A-La2O3, interstitial Ta atom by r2SCAN with HSE06 band edges (remark: a lower state may be missing; spin-orbit coupling matters here, and is left out; less sure for a partly filled d or f shell; r2SCAN misplaces the host's 4f levels; an unsure finite-size correction; the host's gap may be too narrow) -> transition level above valence band (+5/+3) 3.24 eV, transition level below conduction band (+5/+3) 2.05 eV
single Cu adatom on Mo(110) with Pb in a quarter of its top layer by RPBE (remark: not checked against measurements; the added element's arrangement is assumed) -> hopping diffusion barrier in the easiest direction 0.622 eV
Al on In's site near the interface of amorphous HfO2 on amorphous In3GaZn2O8, 3.3 Å into the amorphous In3GaZn2O8 from interface 1 by HISS (remark: one site in one model; includes a wider rearrangement of the stack; the same calculation in HSE06 missed its lab check) -> transition level above valence band of amorphous In3GaZn2O8 (+2/0) 1.20 eV
Si (Fd-3m), Fe interstitial at the perfect 60° dislocation, Burgers vector 1/2⟨110⟩, line along ⟨110⟩, glide plane (111), core structure: glide set, with a 5/7 ring and its core atoms paired along the line, one defect per 15.4 Å of line by r²SCAN (remark: this method missed its lab check; the clean dislocation would itself be charged; an electronic state is unsure) -> binding energy to the dislocation (positive if they attract, charge +1) 0.27 eV
bare Ru(0001), reaction HfCp(NMe2)3 → Hf(C5H5)(NMe2)2* + NMe2* (HfCp(NMe2)3 = (cyclopentadienyl)tris(dimethylamido)hafnium) at a full inhibitor layer of aniline (bound by aniline → C6H6N* + ½ H2; 1.9 per nm²), 1.57 nm² cell by r2SCAN+rVV10 (remark: not checked against measurements; an unconfirmed saddle) -> transition-state energy (relative to the separated reactants) 1.16 eV, activation barrier (from the adsorbed state) 2.32 eV, shift of the transition-state energy by the inhibitor (inhibited less uninhibited surface, each at its best site) 3.65 eV
monoclinic HfO2 (P21/c), vanadium (V, which isn't a vacancy) on Hf's site, net spin 2 μB at charge -1 and 3 μB at charge -2 by DD-r2SCAN + one-dimensional multiphonon theory with HSE06 coupling (remark: other routes probably dominate; such values missed their lab check badly, and real capture can be far faster) -> direct multiphonon capture cross-section at 300 K (electron capture at charge -1) 5.5e-19 cm²
alpha-quartz SiO2 (P3221), Al atom occupying a Si lattice site, in its lowest form at each charge by HSE (remark: the supercell may bias an open shell's anisotropy; not checked against measurements) -> slope of the formation energy with tensile biaxial strain in the (001) plane (charge 0) -39 meV/%, slope of the formation energy with tensile strain under uniaxial stress along [100] (charge 0, minimum over orientations) -24 meV/%, slope of the formation energy with tensile strain under uniaxial stress along [100] (charge 0, maximum over orientations) -10 meV/%
a-InGaZnO4 (low density, 4.75 g/cc), Zn atom (neighbours O at 1.93, 1.98, 2.04 and 2.09 Å; nearest metal Ga at 2.99 Å; 2.55 Å from the defect) at interstitial H (charge +1; as a hydroxyl; nearest metals Zn at 2.4 Å, In at 2.5 Å, Zn at 2.6 Å, Ga at 3.3 Å and Ga at 3.7 Å) by HSE06 ΔSCF on r2SCAN geometries (remark: not checked against measurements; a learned potential made the glass; without the cell's charged background, about 0.2 eV higher per unit of positive charge) -> core-level Zn 2p binding-energy shift (relative to its element's mean in the defect-free film) 0.01 eV